First-principles data

transition-state theory on HSE06-D3(BJ)//r2SCAN+rVV10 predicts that the reaction O-H* + APTES → O-Si(OEt)2(C3H8N)* + EtOH (APTES = (3-aminopropyl)triethoxysilane) on methylated amorphous SiO2 (a model of SiOCH), with 2.8 Si-CH3 and 1.4 OH per nm² (1.45 nm² cell, gas at 10 Pa) (remark: r2SCAN+rVV10 missed its lab check on sticking probabilities; one patch of a glass that a learned potential made; the slab may have a lower form) has a log10 of the net turnover frequency in s⁻¹ at 150 °C, neglecting competing reactions of -4.2, a log10 of the net turnover frequency in s⁻¹ at 250 °C, neglecting competing reactions of -4.2, a log10 of the net turnover frequency in s⁻¹ at 350 °C, neglecting competing reactions of -4.4 and a log10 of the net turnover frequency in s⁻¹ at 450 °C, neglecting competing reactions of -4.6.